formula, space group, functional, remark, net magnetization [μ_B/atom], lab value
Sc2AlSi2, P4/mbm, r2SCAN+rVV10, -, 0.00, -
La₃Cu₂In₃, "Cmcm, No. 63", r²SCAN, -, 0.00, -
ScCoGa3, Pm-3m, r²SCAN, -, 0.06, -
Hg2Tl7, P-3m1, r2SCAN+rVV10, -, 0.00, -
ordered Sr₀.₅Ca₀.₅AlSiN₃, "P1, No. 1", r²SCAN, -, 0.00, -
Ba₃TaP₃O, "Pnma, No. 62", r2SCAN+rVV10, -, 0.00, -
RuIr₃, "I4/mmm, No. 139", r²SCAN, -, 0.00, -
Sc3Ni2Ga9, Immm, r²SCAN, -, 0.00, -
Sc₃AlC₄, "Immm, No. 71", GGA-PBEsol, -, 0.00, -
La₆UO₁₂, "R-3, No. 148", r²SCAN, -, 0.00, -
monoclinic barium bismuthate, "C2/m, No. 12", r²SCAN, -, 0.00, -
LaGaOS2, Pbcm, r²SCAN, -, 0.00, -
NaLi6Cu6, Immm, r2SCAN+rVV10, -, 0.00, -
Ba₂HgO₂Cl₂, "C2/m, No. 12", HSEsol, -, 0.00, -
Sr2Ni3Ge5, Ibam, r²SCAN, -, 0.00, -
CaAu₁₀Al₂, "Fmmm, No. 69", r²SCAN, -, 0.00, -
Li₂BaMg₂Ge₂, "R-3m, No. 166", r2SCAN+rVV10, -, 0.00, -
Mn₄N₃, "I4/mmm, No. 139", r²SCAN, -, 0.11, -
Cu₂GaSn, "Fm-3m, No. 225", r²SCAN, -, 0.00, -
Ba₆ZrS₈, "Fm-3m, No. 225", r²SCAN, -, 0.00, -
samarium orthoaluminate perovskite, -, HSE, 4f moments left out, 0.00, -
PbCu2O2, C2/c, r2SCAN+rVV10, -, 0.00, -
Mn₇GaN₂, "P4/mmm, No. 123", r²SCAN, the magnetic order is undecided, 0.99, "Mn3.5Ga0.5N (alloy, perovskite, Pm-3m): saturation moment per atom 0.143 μB (0 K)"
Rb₂In₂As₂O, "C2/m, No. 12", r2SCAN+rVV10, -, 0.00, -
Y₄NiMn₃O₁₂, "P-1, No. 2", r²SCAN, -, 0.65, -
Ti₃B₃N, "Cmcm, No. 63", r²SCAN, -, 0.00, -
Ta₂Ni₃Ga, "P6₃/mmc, No. 194", r²SCAN, -, 0.42, -
Mg₂MnPd₆, "P4₂/mnm, No. 136", r²SCAN, the magnetic order is undecided, 0.50, -
La₂SeF₄, "R-3m, No. 166", HSE06+D3, -, 0.00, -
RhPSe, "P2₁3, No. 198", r2SCAN+rVV10, -, 0.00, -
Pt₂Cu₃, "R-3m, No. 166", r²SCAN, -, 0.00, -
AgAlSeS, I212121, HSE, -, 0.00, -